Simulation summary

crystal	symmetry	system	functional	remark	electron band mass [m0]
Cu6Hg3As4S12	R3	+1.5% uniaxial strain along [0001]	GGA-PBE	doubtful: the gap is so narrow that the bands may be inverted	0.08
monoclinic Cu2Ga2SSe3	C2	-	GGA-PBEsol	-	0.05